First-principles data

Na2Ni3O5 (P-1, No. 2) by r2SCAN+U → maximum on-site magnetic moment 1.67 μB, spontaneous magnetization 0.00 T, FM stabilisation energy against the most favourable competing order -42 meV per magnetic atom